Computed values

With RPA@PBEsol//r2SCAN+rVV10, we obtain for SiMe3Cl adsorbed on α-cristobalite SiO2(101) with 2.4 OSiMe3 and 2.4 OH per nm² (undissociated, 0.61 molecules/nm²) (remark: not checked against measurements; one of several forms of this termination) an adsorption energy (negative if bound) of -0.24 eV.